Simulation summary

1. amorphous In-Ga-Zn oxide (In:Ga:Zn = 2:1:1), In atom (neighbours O at 2.13, 2.16, 2.17 and 2.28 Å; H at 1.75 Å; nearest metal Ga at 3.16 Å; 1.75 Å from the defect) at two interstitial H from a split H2 (charge 0; as one H on metal and a hydroxyl; the metals nearest to either H are In at 1.7 Å, Zn at 2.5 Å, Ga at 2.6 Å, In at 2.6 Å and Ga at 3.0 Å): HSE06 ΔSCF on r2SCAN geometries (remark: not checked against measurements; a learned potential made the glass; the structure isn't a minimum in HSE06) core-level In 3d binding-energy shift (relative to its element's mean in the defect-free film) -0.16 eV
2. Ga-Zn-O in the amorphous phase (Ga:Zn at. ratio 5:1), Zn atom (neighbours O at 1.98, 2.02, 2.16 and 2.18 Å; H at 1.68 Å; nearest metal Ga at 2.75 Å; 1.68 Å from the defect) at interstitial H (charge -1; as H on metal; nearest metals Zn at 1.7 Å, Ga at 1.7 Å, Zn at 2.8 Å, Ga at 3.1 Å and Ga at 3.1 Å): r2SCAN ΔSCF (remark: not checked against measurements; a learned potential made the glass; usually not the lowest form at this charge; without the cell's charged background, about 0.2 eV higher per unit of positive charge) core-level Zn 2p binding-energy shift (relative to its element's mean in the defect-free film) -0.12 eV